First-principles data

r2SCAN+rVV10//rev-vdW-DF2 gives the reaction Ir(CH3C(O)CHC(CH2)O)(CO)2* → Ir(CO)2* + CH3C(O)CHC(CH2)O* on Si-terminated IrSi(011) (axes b < a < c) (remark: this method puts whole depositions too far uphill; a bond is so stretched that an adsorbate may be little more than its pieces) a reaction energy (each species adsorbed separately) of -1.48 eV.
r2SCAN+rVV10 gives a free-standing (011) film of 8 cation layers cut from polar orthorhombic (Pca21) ZrO2 (polar axis c, with 4 H2O taken up on each face and 1 × (H⁺ taken off on the positive face and H⁺ added on the negative face) per 38 Å² cell) (remark: not checked against measurements) a surface energy (mean of both faces, relative to the crystal and free H2O at 0 K) of -0.4 J/m2, an energy relative to the bulk monoclinic (P21/c) phase and free H2O at 0 K of -96.4 meV per cation and an energy of the crystal that it was cut from relative to the bulk monoclinic (P21/c) phase of 34.8 meV per cation.
PBE0-D3(BJ)/SMD//B3LYP-D4 with no outer waters and a literature proton hydration energy gives the aqueous half-reaction [NiF3(H2O)3] + e⁻ ⇌ [NiF3(H2O)3]⁻ (remark: the same calculation in ωB97M-V/SMD missed its lab check; the method's mean absolute error on like measurements is 0.38 V) a standard reduction potential vs SHE of 1.77 V.
r2SCAN+rVV10 gives ZrO2:(Sc,V) in the polar Pca2₁ phase, on 3.12% and 3.12% of cation sites respectively (no applied stress, one SQS realization with cell contents Zr30ScVO64) (remark: not checked against measurements) a Hill bulk modulus of 195 GPa and a Hill shear modulus of 100 GPa.
r²SCAN gives a Zn atom (bonded to 4 O; 3.72 Å from the defect) at interstitial H (charge -1; as a hydroxyl; nearest metals Ga at 2.3 Å, Ga at 2.4 Å, Zn at 2.6 Å, Zn at 2.6 Å and Zn at 2.6 Å) in amorphous In-Ga-Zn-O (In:Ga:Zn = 2:1:1) (remark: not checked against measurements; a learned potential made the glass; it may ionize in a larger cell; metals trap two of the electrons, and in HSE06 such forms are almost never as stable as charge +1; without the cell's charged background, about 0.2 eV higher per unit of positive charge; with the core hole its sign may differ) an initial-state Zn 1s binding-energy shift (relative to its element's mean in the defect-free film) of -0.40 eV and an initial-state Zn 1s binding-energy shift (relative to the same atom without the defect) of -0.04 eV.
r²SCAN predicts that one H substituting for O in amorphous In-Sn-Zn oxide (In:Sn:Zn = 3:1:2) (defect charge state +1, H environment: 3 bonded Zn (1.79, 1.79, 1.88 Å), nearest O (2.84 Å)) (remark: a learned potential made the glass; this method's wavenumbers just missed their lab check) has a highest harmonic wavenumber of H of 1285 cm-1 and a Bader charge of H of -0.48 e.
DD-PBE0 on HSE06 geometries gives N at the O position (N_O) in beta-Ga2O3 (charge +2, spin 1/2, on the O site with 3 Ga at a mean 1.91 Å, about C1 symmetry, nucleus: Ga with 5 O at 1.90 to 2.00 Å, 2.98 Å from the atom with the most spin) a quadrupole coupling eQVzz/h of ⁶⁹Ga of 29.2 MHz and a net spin on the atom (in its Voronoi cell) of 0.006 electrons.
a collision-limit estimate on ωB97M(2)//PBE0-D3(BJ) gives the gas-phase reaction GaMe3(PMe3) → GaMe3 + PMe3 (remark: not checked against measurements) a log10 of an upper bound on the high-pressure rate constant in s⁻¹ (200 °C) of 10.0, a log10 of an upper bound on the high-pressure rate constant in s⁻¹ (300 °C) of 11.4 and a log10 of an upper bound on the high-pressure rate constant in s⁻¹ (400 °C) of 12.3.
r2SCAN-D4//ωB97X-D3(BJ) predicts that gaseous HfCl(OH)3 (name: chlorotrihydroxohafnium) (remark: not checked against measurements) has a vertical ionization energy of 10.36 eV and an adiabatic ionization energy of 10.34 eV.
r2SCAN-D4//ωB97X-D3(BJ) predicts that the vapor-phase ligand metathesis of NbI5 with AlH(CH3)2 giving NbHI4 and Al(CH3)2I (remark: not checked against measurements) has a transition-state enthalpy at 298 K (relative to the separated reactants, singlet path, step 2 of 2) of -109.7 kJ/mol.
r2SCAN+rVV10 predicts that perovskite SrTiO3 with 1 Bi_Sr and 1 Li_Sr substitutions in 4 formula units (Pm-symmetry configuration, lowest in energy of those found, stress σ = 0, pseudocubic directions with c ≥ b ≥ a) (remark: not checked against measurements; omits the quantum motion that keeps real SrTiO3 non-polar; includes local shifts around the defects) has a mean polar displacement of Ti along a of 0.061 Å, a mean polar displacement of Ti along b of 0.000 Å and a mean polar displacement of Ti along c of 0.225 Å.
GGA-PBEsol predicts that the band of the torsion of OH bonded to Hf (mixed with the Hf-O stretch of OH bonded to Hf; one mode per cell) at the reacting site before the step OH* + EtSH → SEt* + H2O on hydroxylated monoclinic HfO2(-111), with 2.3 terminal OH and 2.3 bridging OH per nm² (1.3 nm² cell) (remark: such values missed their lab check in r2SCAN+rVV10) has a harmonic wavenumber of 537 cm-1.